| Compound | Space group | Case | Theory | Result |
|---|---|---|---|---|
| CoAg2Al5 | P-3m1 | -0.8% uniaxial strain along [0001] | DFT (PBE) | net magnetization 0.08 μB/atom |
| SnMoSe4 | P21/m | +1.5% shear strain between [010] and [100] | DFT-LDA | DOS near EF (about ±0.4 eV) 0.352 states/eV per atom; strain energy 0.698 meV atom⁻¹; shear stress 0.649 GPa |
| Pb2SnGeF8 | P4mm | - | HSE06@PBE | computed band gap 4.37 eV |
| AlIn2As3 | I-4m2 | - | SCAN | average volume per atom 26.2 A^3/atom |